Calculated properties

Within BEEF-vdW, a neutral missing copper atom (v<sub>Cu</sub>) (site 4 of 5) in orthorhombic SrZrCu<sub>10</sub> in #47 (24-atom host supercell, chemical potentials taken from the elemental phases) (remark: doubtful: it includes the strain energy of another functional's geometry) is found to have a formation energy of 0.61 eV.

Within rVV10, a two-dimensional structure of monoclinic SbSe<sub>2</sub> in #12 (1-layer-thick film) is found to have an ionization potential of 5.25 eV.

Within AM05, a (11-20) slab of hexagonal BaCuSi in #187 (d<sub>slab</sub> = 10.3 Å) is found to have a density of states within about 0.2 eV of the Fermi level of 0.750 states/eV per atom.

Within r²SCAN+rVV10, a neutral missing palladium atom (v<sub>Pd</sub>) (site 4 of 5) in tetragonal MgMnPd<sub>14</sub> in #123 (32-atom host supercell, chemical potentials taken from the elemental phases) is found to have a formation energy of 1.52 eV.

Within DFT (PBEsol), a (110) slab of tetragonal Pt<sub>4</sub>Pd<sub>5</sub>Zn<sub>4</sub> in #87 (d<sub>slab</sub> = 6.8 Å) is found to have a density of states within about 0.2 eV of the Fermi level of 0.600 states/eV per atom.

Within DFT (r2SCAN), a (11-20) slab of trigonal UBi<sub>2</sub>O<sub>6</sub> in #164 (d<sub>slab</sub> = 7.7 Å) is found to have an ionization potential of 5.61 eV.

Within hybrid DFT (HSE06), the (10-10) surface of Nb4V2Mo3 in P-3m1 (11.6 Å film) (remark: doubtful: it includes the strain energy of another functional's geometry) is found to have a surface energy of 2.90 J/m2.

Within PET-OMat-S (machine-learned potential), trigonal Ta<sub>2</sub>WCo<sub>9</sub> in #164 is found to have a lowest optical phonon at the zone centre (negative if imaginary) of 97.17 cm⁻¹.

Within AM05, a (110) slab of tetragonal Mg<sub>4</sub>ScZn<sub>5</sub> in #123 (d<sub>slab</sub> = 4.6 Å) (remark: doubtful: the cells may differ in a second way, such as a distortion that only some of them made, so their differences needn't come from the stated change) is found to have a work function of 2.99 eV.

Ni3B in I-4 was studied in DFT (PBEsol), where its density of states within about 0.4 eV of the Fermi level equals 0.874 states/eV per atom, its shear modulus (Hill average) equals 77.11 GPa, its Young's modulus (Hill average) equals 211.0 GPa, its elastic constant C11 equals 334.4 GPa, its elastic constant C12 equals 274.9 GPa and its elastic constant C13 equals 196.5 GPa.

A two-dimensional structure of rhombohedral SbSeCl in #166 (2L) was studied in HSE06+D3, where its cleavage energy equals 0.20 J/m2.

Within PET-OMAD-S (machine-learned potential), a cadmium-for-silver substitution (Cd<sub>Ag</sub>) in monoclinic Au<sub>3</sub>Ag<sub>2</sub>Sn<sub>2</sub> in #12 (1/8 substitution) is found to have a substitution energy of 0.01 eV.

Within PET-MAD-S 1.6 (machine-learned potential), tetragonal BaPtPdIn<sub>2</sub> in #129 (remark: without LO-TO splitting) is found to have a highest zone-center phonon of 162 cm-1.

Within HISS+SOC, Al5Ga3Sb4As4 in Cm is found to have a volume of 26.2 Å³/atom.

A (100) slab of orthorhombic Ti<sub>2</sub>Mo<sub>3</sub>Si<sub>3</sub> in #72 (d<sub>slab</sub> = 9.6 Å) was studied in hybrid DFT (HSE06), where its work function equals 3.96 eV.

Within DFT (r2SCAN), a (110) slab of tetragonal CrMnAl<sub>2</sub> in #99 (d<sub>slab</sub> = 4.1 Å) (remark: doubtful) is found to have a density of states within about 0.2 eV of the Fermi level of 0.447 states/eV per atom, a spin polarisation near the Fermi level of 23.65 % and a largest spin moment on one atom of 3.431 μB.